Compound, Space group, Method, Remark, Energy of mixing from MgInBr2Cl and MgInI2Cl in the P4/mmm structure [meV/atom]
ordered MgInI0.5Br1.5Cl, "Fmmm, no. 69", MACE-MPA-0 (machine-learned potential), doubtful: the cell and its end members may not have kept one structure, 4.436